Q: What does HSE06 at r2SCAN's lattice give for interstitial Be in wurtzite GaN (space group P63mc) (charge +2, C3v symmetry, local vibrational mode: the highest of 3, 2-fold degenerate)?
A: The harmonic vibrational frequency is 839 cm⁻¹.